compound; space group; case; method; remark; log10 of the defect's own diffusion coefficient in cm²/s at 300 °C (in the basal plane)
Al3Ir; P6_3/mmc, #194; Al_Ir-V_Ir pair; r²SCAN + transition-state theory with r²SCAN vibrations; "this method missed its lab check on diffusion in compounds; its lowest form is Al vacancy plus 2 × Al on Ir's site; a lower path may exist; may depend on the cell's size; may not be converged with the cell's size; the crystal distorts easily, so it may depend on the cell; an unusually large prefactor, for which the harmonic approximation is untested"; -34.9